First-principles data

Within DFT-r2SCAN, a (103)-oriented Sr2PtGe surface (No. 11) (terminated by Sr2PtGe over Sr2PtGe) is found to have a surface energy σ of 0.84 J/m^2. Within DFT-r2SCAN, a (001)-oriented CaCO3 surface (No. 2) (terminated by O over CaC) is found to have a surface energy σ of 0.51 J/m^2. In the lab, CaCO3 (R-3c) shows a surface energy of 0.23 J/m² (experimental). The (0001) surface of Sc4Pd2AuZn (R-3m) (ending in half a plane of Au over Sc) was studied in DFT-r2SCAN, where its surface energy σ equals 1.35 J/m^2. The (110) surface of Fe3N (C2221) (ending in Fe over FeN) was studied in DFT-r2SCAN, where its surface energy σ equals 1.65 J/m^2. Within DFT-r2SCAN, a (10-1)-oriented Sr2RhSbO6 surface (No. 14) (terminated by 2 O over O) is found to have a surface energy σ of 1.51 J/m^2. Within DFT-r2SCAN, a (100)-oriented Pd3Pt2Ag surface (No. 123) (terminated by half a layer of Pt2Ag over 3 Pd) is found to have a surface energy σ of 1.70 J/m^2. Within r2SCAN+rVV10, a (001)-oriented BaAg2SnSe4 surface (No. 23) (terminated by AgSe2 over BaSn) is found to have a surface energy σ of 0.43 J/m^2. a (010)-oriented La2MoN4 surface (No. 14) (terminated by N over La and LaN2) was studied in DFT-r2SCAN, where its surface energy σ equals 1.02 J/m^2. Within DFT-r2SCAN, the (001) surface of LaPdSn (Pnma) (ending in PdSn over La) is found to have a surface energy σ of 1.14 J/m^2. Within DFT-r2SCAN, a (110)-oriented TmTl surface (No. 221) (terminated by TmTl over TmTl) is found to have a surface energy σ of 0.82 J/m^2. Within r2SCAN+rVV10, a (001)-oriented C20H28N4NiO14 surface (No. 2) (terminated by H over H (out of CHO), HN (out of H2N), H (out of H2N), C, CO (out of CHO), H, H and C) is found to have a surface energy σ of 0.32 J/m^2. Within r2SCAN+U, a (021)-oriented Cs2CoO3 surface (No. 64) (terminated by Cs over O (out of CoO), Cs, O, Co (out of CoO), O and 2 O) is found to have a surface energy σ of 0.25 J/m^2. Within DFT-r2SCAN, a (100)-oriented Ba2Gd(BO3)2Cl surface (No. 11) (terminated by O over Ba) is found to have a surface energy σ of 0.60 J/m^2. The (011) surface of monoclinic CsSnCl3 (P21/c) (ending in Cl over Cl and 2 Cs) was studied in r2SCAN+rVV10, where its surface energy σ equals 0.23 J/m^2. a (10-10)-oriented hexagonal K2SiF6 surface (No. 186) (terminated by half a layer of K over F) was studied in DFT-r2SCAN, where its surface energy σ equals 0.31 J/m^2. The (111) surface of CaCu2O4 (Pmna) (ending in O over Cu) was studied in DFT-r2SCAN, where its surface energy σ equals 0.95 J/m^2. a (111)-oriented C12H8Hg2I4N6 surface (No. 2) (terminated by I (out of C2N2I) over I, Hg, 2 H, H, C2N2 (out of C2N2I) and CN) was studied in r2SCAN+rVV10, where its surface energy σ equals 0.20 J/m^2. a (110)-oriented spinel MnSc2Se4 surface (terminated by half a layer of Se over half a layer of Sc, half a layer of Se and MnScSe2) was studied in DFT-r2SCAN, where its surface energy σ equals 0.81 J/m^2. Within DFT-r2SCAN, a (100)-oriented ordered Hf0.2Zr0.8N surface (No. 87) (terminated by ZrN over ZrN and HfN) is found to have a surface energy σ of 2.10 J/m^2. a (010)-oriented Ca5Ga2Sb6 surface (No. 55) (terminated by half a layer of Ca over Ca and Sb) was studied in r2SCAN+rVV10, where its surface energy σ equals 0.76 J/m^2. Within DFT-r2SCAN, the (001) surface of PrCo2In (Pmma) (ending in In over Pr) is found to have a surface energy σ of 0.68 J/m^2. The (10-11) surface of YbMg2Sb2 (P-3m1) (ending in Mg over Sb) was studied in r2SCAN+rVV10, where its surface energy σ equals 0.61 J/m^2. Within DFT-r2SCAN, a (101)-oriented Pd4S surface (No. 114) (terminated by half a layer of Pd over Pd) is found to have a surface energy σ of 1.34 J/m^2. Within DFT-r2SCAN, a (001)-oriented NpPt surface (No. 63) (terminated by NpPt over NpPt) is found to have a surface energy σ of 1.29 J/m^2. Within DFT-r2SCAN, a (001)-oriented Zr2Sn surface (No. 62) (terminated by Zr over Sn) is found to have a surface energy σ of 1.77 J/m^2. a (001)-oriented BaZn2Sb2 surface (No. 62) (terminated by Ba over Sb) was studied in r2SCAN+rVV10, where its surface energy σ equals 0.71 J/m^2. a (010)-oriented Ga2Ti7O6 surface (No. 12) (terminated by Ga2Ti7O6 over Ga2Ti7O6) was studied in DFT-r2SCAN, where its surface energy σ equals 1.83 J/m^2. a (120)-oriented orthorhombic CaGeO3 perovskite surface (terminated by O over O and Ca2Ge2O2) was studied in DFT-r2SCAN, where its surface energy σ equals 1.16 J/m^2. Within r2SCAN+rVV10, a (100)-oriented CuC4ONH7Cl surface (No. 12) (terminated by O (out of CuC2ONH2) over H (out of 3 H), C, CH2, 2 H (out of 3 H), CuC2NH2 (out of CuC2ONH2) and 2 Cl) is found to have a surface energy σ of 0.14 J/m^2. The (111) surface of DyP (Fm-3m) (ending in half a plane of Dy over P) was studied in DFT-r2SCAN, where its surface energy σ equals 2.06 J/m^2. a (10-1)-oriented γ-BaP2O6 surface (terminated by 2 O over O) was studied in DFT-r2SCAN, where its surface energy σ equals 0.64 J/m^2. a (001)-oriented thortveitite-type Mn2As2O7 surface (terminated by half a layer of Mn over 2 O) was studied in r2SCAN+U, where its surface energy σ equals 0.70 J/m^2.